Crystal	Symmetry	Functional	Remark	Result	expt.
ordered Hf0.5Ti0.5Si	Amm2	LDA	-	total magnetic moment per atom 0.0 μB per atom	-
Li3Pt2Bi	P-4m2	GGA-PBE	-	formation energy per atom -0.3 eV per atom	-
GaAsCl	P-3m1	HSE06 with spin-orbit coupling	-	computed band gap Eg 1.1 eV	-
Ir2MoGa	I4/mmm	r²SCAN	-	V/N 15 Å3/atom	-
La2NiPdI	Cm	r²SCAN	-	formation energy per atom -0.9 eV per atom	-
MgTiB4	P6/mmm	GGA-PBEsol	-	intrinsic (phonon-limited) resistivity along the easy transport direction at 300 K 6.09 uOhm cm; ratio of the resistivity along the least conductive direction to that along the most conductive 1.18; electron-phonon resistivity at 77 K in the Ziman approximation 0.16 uOhm cm; phonon-limited TCR at 300 K 0.58 % per K; τ_Drude(300 K) 37.7 fs; unscreened plasma energy ħω_p calculated with the PBEsol functional 4.38 eV	-
CaAl2O4	P63	r²SCAN with independent particles and G0W0's gap, at 230 nm	-	refractive-index anisotropy Δn at 230 nm (when below the direct energy gap) 0.009; real part of the refractive index at 230 nm (provided the direct gap exceeds the photon energy) 1.67	-
Ba3CrN3	P63/m	r²SCAN+rVV10	-	density ρ 5.27 g cm⁻³; E_hull (compound itself excluded from the hull) -41 meV atom⁻¹; E_coh per atom 4.54 eV per atom	-
BaPt3B2	P6/mmm	GGA-PBE	-	total magnetic moment per atom 0.0 μB per atom	-
CdZn2TeO6	R3	G0W0 with spin-orbit coupling	-	computed band gap Eg 3.2 eV	-
InNbF6	R-3	r²SCAN	-	formation energy per atom -3.0 eV per atom	-
ordered YHf0.5Zr0.5Sb	P-4m2	r²SCAN	the magnetic order is undecided	largest local moment 0.11 μB; magnetic polarization J 0.06 T; Fermi-level spin polarization magnitude 20 %; energy advantage of parallel spin alignment over the best alternative arrangement 1.5 meV per magnetic atom	-
BaSrPt	R3m	a learned potential, Reuss's bound at 300 K, on a structure that the potential relaxed and DFT didn't	-	KR (300 K, MLIP) 18 GPa	-
BeB2	Fmm2	r²SCAN	-	density ρ 2.22 g cm⁻³; E_hull (compound itself excluded from the hull) 79 meV atom⁻¹; E_coh per atom 5.42 eV per atom; DOS at the Fermi level 0.09 per eV per atom	BeB2 (hexagonal, P6/mmm): density 2.42 g/cm³ (theoretical density)
SrMg2Al2	I4/mmm	r²SCAN	-	formation energy per atom -0.2 eV per atom	-
Y4As3Se	Pm-3m	r²SCAN	-	density ρ 5.60 g cm⁻³; E_hull (compound itself excluded from the hull) 7 meV atom⁻¹; E_coh per atom 5.37 eV per atom; DOS at the Fermi level 0.21 per eV per atom	-